Simulation summary

rhombohedral aluminum carbide [R3̄m], -2% (101̄0) biaxial strain by HSE06 => computed band gap 1.95 eV; vs measured: unstrained Al4C3 (R-3m): band gap = 3.0 eV (approximate value)
orthorhombic TaWRe₂P₄ [Fmm2] by HSE06 => computed band gap 0.00 eV
CrAg3S4 [P-43m] by r²SCAN => computed band gap 0.00 eV
orthorhombic Y₂PdGa [Amm2] by SCAN => computed band gap 0.00 eV
tetragonal CaLi₂AlS₄ [I4̄2m] by HSEsol+SOC => computed band gap 0.00 eV
orthorhombic Pt₂SeS [Fmmm], ε_[100] = -2.25%, uniaxial by HSE06 (remark: doubtful: two programs disagree under PBEsol) => computed band gap 1.29 eV
monoclinic CuBOSe [Cc], at 3 GPa by r²SCAN => computed band gap 1.27 eV
In3Pb [Pm-3m] by r²SCAN => computed band gap 0.00 eV
monoclinic Rb₂YScSe₄ [P2/m], ε_[001] = +2.4%, uniaxial by AM05 => computed band gap 1.52 eV
GaAl6Sb7 [R3m] by HSE06 => computed band gap 1.38 eV
HfO2 [Pca21], -1% biaxial strain in the (100) plane by HSE06 => computed band gap 6.14 eV; vs measured: unstrained HfO2 (phase not stated): band gap = 5.6 eV
monoclinic Bi₂OTe₂ [C2/m] by HLE16 => computed band gap 0.72 eV
2H-SiC [P63mc], +2.4% biaxial strain in the (11-20) plane, other dimensions held by PBEsol => computed band gap 2.03 eV; vs measured: unstrained SiC (2H, P63mc): band gap = 3.2 eV
A15 Nb3Sn [Pm-3n], +1.6% uniaxial strain along [001] by r²SCAN => computed band gap 0.00 eV; vs measured: unstrained Nb3Sn (A15, Pm-3n): band gap = 0 eV (a metal, no gap)
GeSi5 [Imm2] by r²SCAN => computed band gap 0.75 eV
Pd2Sn2Se5S [Cm] by HSE06 => computed band gap 1.56 eV
monoclinic NaAg₂AuS₂ [C2/m] by r²SCAN+D3(BJ) => computed band gap 1.94 eV
wurtzite zinc selenide, ε_[11̄00] = +2%, uniaxial by r²SCAN => computed band gap 1.84 eV; vs measured: unstrained ZnSe (wurtzite, P63mc): band gap = 2.8 eV
tetragonal Ti₂TaCu [P4/mmm] by optB88-vdW => computed band gap 0.00 eV
trigonal Si₂CGe [P3m1] by HSEsol+SOC => computed band gap 0.00 eV
hexagonal Sc₂SbBi [P6₃/mmc], +1.5% (0001) biaxial strain by HSE06 => computed band gap 0.00 eV
orthorhombic CsBaBr₃ [Pnma], cell parameters taken from CsPbBr₃ by r²SCAN => computed band gap 4.80 eV
monoclinic Sr₅MgSe₅S [Cm] by HISS => computed band gap 3.55 eV
tetragonal TiPt₆Pd [P4/mmm], at 5 GPa by LDA => computed band gap 0.00 eV